Calculated properties

GaNi4Zr (F-43m, #216), cadmium atom occupying a gallium lattice site (Cd_Ga), substitution level 1/4
functional: MS0
ΔE_sub: 0.6 eV

Ca2Ta2O7 (Fd-3m), Zn substituting for Ca, 1 in 8
functional: DD-RSH-CAM
calculated width of the largest electronic gap close to EF: 5.138 eV
calculated highest occupied to lowest unoccupied eigenvalue gap: 5.138 eV